DFT results

1. NbW (Cmmm): r2SCAN+rVV10 E_f 0.0 eV/atom
2. ordered Ga0.75Al0.25P (I-42m), Hg at the Ga position (Hg_Ga): the study of a defect (r2SCAN, against HSE06's band edges) formation energy of the defect with the Fermi level at mid-gap, under growth conditions that favour it 0.74 eV
3. KSn2Br5 (I4/mcm), ion: Br, by: vacancy, directions: 1: a search for hops corrected in HSE06 (with a learned potential, which alone relaxed some or all structures) (remark: here with no correction for the supercell's size) HSE06 hybrid-functional diffusion barrier of bromine vacancies along the easiest route 0.218 eV
4. Pd17In4Se4 (I4/m): r2SCAN mean atomic volume 17 Å³/atom
5. Y3ScO6 (R-3): r2SCAN magnetic moment 0.0 μB per atom
6. ZnIn3AsSe4 (P1): r2SCAN+rVV10 density 5.42 g/cc, energy above the convex hull of competing phases 6 meV atom⁻¹, atomisation energy per atom 3.26 eV/atom
7. Sn7RuO16 (C2): r2SCANh (remark: the magnetic order is undecided) largest site-resolved magnetic moment 1.21 μB, Js 0.08 T, energy by which FM order is favored over the best competing order 0.0 meV per magnetic atom
8. LaRh6GaGe3 (P-6m2): r2SCAN transport spin polarization (negative if minority spins dominate) 0.00 %, smallest principal value of the plasma frequency tensor 2.66 eV, maximum plasma frequency over all directions 3.48 eV, resistivity–mean free path product 22.6 10⁻¹⁶ Ω m², ρλ along the best axis 17.3 10⁻¹⁶ Ω m², product of bulk resistivity and mean free path along the least favourable axis 26.6 10⁻¹⁶ Ω m²
9. MoCr47C48 (P-62m): PBEsol mean atomic volume 8 Å³/atom
10. strontium orthogermanate (Sr2GeO4) (Pna21), (100) facet: r2SCAN γ_surf 0.9 J m⁻²
11. ZrAuIn (P-62m): r2SCAN+rVV10 magnetic moment 0.0 μB per atom
12. dinickel boride (Ni2B) (I4/mcm), face: (1 1 2): RPBE (remark: on (112)) PZC (RPBE) -0.02 V, electrochemical double layer capacitance per unit area at the RPBE level 18.3 μF/cm²